First-principles data

Formula; Symmetry; Theory; Calculated VBM–CBM gap [eV]
Y2ScN3; P-3m1; G0W0 with spin-orbit coupling; 1.1